DFT results

Formula; Symmetry; Case; Theory; Remark; 295 K Hall concentration (unsigned, from the mean Hall coefficient) [×10²² cm⁻³]; Hall mobility per nm of mean free path at 295 K [cm2/V·s]
Sc₂Pd; Fd3̄m; r2SCAN lattice parameters and atomic positions; LAK + Boltzmann transport with a constant mean free path; "the same calculation in r2SCAN missed its lab check; it has a gap, or nearly one, in some functional, so may be no metal"; 53.8; 0.0283
hcp Hf; P6₃/mmc; r2SCAN lattice parameters and atomic positions; PBEsol + Boltzmann transport with a constant mean free path; the same calculation in r2SCAN missed its lab check; 4.73; 0.964
BaPdAs; P6̄m2; r2SCAN lattice parameters and atomic positions; r²SCAN + Boltzmann transport with a constant mean free path; "this method missed its lab check; without dispersion, so weakly bound layers or chains may lie too far apart; so anisotropic that a polycrystal's value can lie far from the mean"; 0.853; 4.00
Mg₂Ga; P6̄2c; r2SCAN lattice parameters and atomic positions; r²SCAN with spin–orbit coupling + Boltzmann transport with a constant mean free path; the same calculation in r2SCAN missed its lab check; 7.79; 0.389
LuPtIn; P6̄2m; r2SCAN lattice parameters and atomic positions; PBEsol + Boltzmann transport with a constant mean free path; "the same calculation in r2SCAN missed its lab check; so anisotropic that a polycrystal's value can lie far from the mean"; 1.30; 3.16
Y₂Al₃Si₂; C2/m; r2SCAN-optimized geometry with lattice parameters b < c < a; r²SCAN with spin–orbit coupling + Boltzmann transport with a constant mean free path; the same calculation in r2SCAN missed its lab check; 1.28; 2.50
CaPdIn₄; Cmcm; r2SCAN cell and atomic positions, with b > c > a; r²SCAN + Boltzmann transport with a constant mean free path; this method missed its lab check; 3.32; 1.15
MoSi2-type Hf2Cu; I4/mmm; r2SCAN structure; HSE06 + Boltzmann transport with a constant mean free path; the same calculation in r2SCAN missed its lab check; 2.56; 1.34
ZrTi₂Ga₄; I4/mmm; r2SCAN lattice parameters and atomic positions; HSE06 + Boltzmann transport with a constant mean free path; "the same calculation in r2SCAN missed its lab check; so anisotropic that a polycrystal's value can lie far from the mean"; 2.06; 2.19
LaIr₃; R3̄m; r2SCAN lattice parameters and atomic positions; HSE06 + Boltzmann transport with a constant mean free path; the same calculation in r2SCAN missed its lab check; 2.83; 1.25
ZrCuGeAs; P4/nmm; r2SCAN lattice parameters and atomic positions; LAK + Boltzmann transport with a constant mean free path; "the same calculation in r2SCAN missed its lab check; so anisotropic that a polycrystal's value can lie far from the mean"; 0.546; 3.07
BaPt₂Ga₂; P2₁/c; r2SCAN-optimized geometry with lattice parameters b < c < a; HSE06 + Boltzmann transport with a constant mean free path; "the same calculation in r2SCAN missed its lab check; so anisotropic that a polycrystal's value can lie far from the mean"; 0.681; 2.71